First-principles data

gas-phase reaction AsBr2 → AsBr + Br
functional: PBE0-D3(BJ)
d_reactant(As-Br), leaving ligand: 2.313 angstrom
total WMBO to the leaving ligand: 1.07
relaxed force constant of the breaking bond: 203 N/m
total Bader charge of the departing ligand in the reactant complex: -0.36 e
vertical electronic dissociation energy (unrelaxed fragments): 274 kJ/mol

gas-phase reaction AsBr3 → AsBr2 + Br
functional: PBE0-D3(BJ)
d_reactant(As-Br), leaving ligand: 2.331 angstrom
total WMBO to the leaving ligand: 0.95
relaxed force constant of the breaking bond: 186 N/m
total Bader charge of the departing ligand in the reactant complex: -0.35 e
vertical electronic dissociation energy (unrelaxed fragments): 265 kJ/mol